Simulation summary

crystal	system	theory	remark	gain in potential energy (at 328.4 fs) [eV]
F/Si(100)-(2×1) (two F per dimer, one on each atom)	one impact of a neutral 15 eV Ar atom, incident along the normal, aimed at a point 0.1 Å from the highest Si atom, on a line that passes 0.59 Å from F 1.5 Å above the top and 0.10 Å from Si at the top, slab at 0 K, depths below the host's highest atom, negative above it	r²SCAN molecular dynamics	one trajectory, not a mean	6.83